DFT results

| Crystal | Space group | Functional | Remark | Total magnetic moment per atom [μ_B/atom] |
|---|---|---|---|---|
| TlZr2O2 | I4/mmm, #139 | r²SCAN | - | 0.00 |
| MnInAl2 | Cmcm, #63 | r²SCAN | the magnetic order is undecided | 0.00 |
| MgAg4Bi2 | P-1 | r2SCAN+rVV10 | - | 0.00 |
| Rh2Sn6Ge | Pmmn, #59 | r²SCAN | - | 0.00 |
| Mg2Al2O5 | Pbam | r²SCAN | - | 0.00 |
| Hf3Tc4Zn | P4/mmm | r²SCAN | - | 0.00 |
| YRhOsS5 | C2/m, #12 | r2SCAN+rVV10 | - | 0.00 |
| Sn3Si3Bi | P2_1/c, #14 | r²SCAN | - | 0.00 |
| Y2SiI2 | P-3m1, #164 | r²SCAN | - | 0.00 |
| Ni2WO4(O2) | Pbcn | r2SCAN+U | - | 0.00 |
| CsHgF2 | P-4m2, #115 | HSEsol | - | 0.00 |
| Ce2Cl5F2 | Cmmm, #65 | r2SCAN+U | the magnetic order is undecided | 0.11 |